First-principles data

With r²SCAN+U+rVV10, we obtain for RbAgMnCl4 [P21/m] a net magnetic moment μ of 0.00 μ_B/atom.
With r²SCAN+U, we obtain for tetragonal BaSr4Fe5O15 [P4/mmm] a net magnetic moment μ of 0.80 μ_B/atom.